Calculated properties

When the reaction O-SnMe3* + H2O → O-SnMe2(OH)* + CH4 (co-reactant's ligand exchange; following O-H* + SnMe4 → O-SnMe3* + CH4; the grafted Sn is bonded to one O of the surface) on hydroxylated β-Ga₂O₃(010) with 5.8 terminal and 5.8 bridging OH/nm² (surface supercell of 1.37 nm²) is calculated with r2SCAN+rVV10, the net Bader charge of the reacting Sn atom at the saddle point is 1.87 e, the net Bader charge of the reacting C atom at the saddle point is -0.47 e, the net Bader charge of the reacting O atom at the saddle point is -1.25 e and the net Bader charge of the reacting H atom at the saddle point is 0.39 e.